Calculated properties

Calculations on the solute Pb on the (110) surface of Mo in Im-3m (unreconstructed, with the step along [1-11], on the vicinal (5 4 -1) surface with terraces 11.5 Å wide, one Pb per 8.1 Å of step, relative to Pb in place of a top-layer Mo atom in the terrace's middle) with RPBE on rescaled PBEsol geometries (remark: not checked against measurements; the guest largely left this site as it relaxed) yield a site energy E_site of an impurity substituting for an outermost-layer Mo atom at the bottom of the step of 1.42 eV.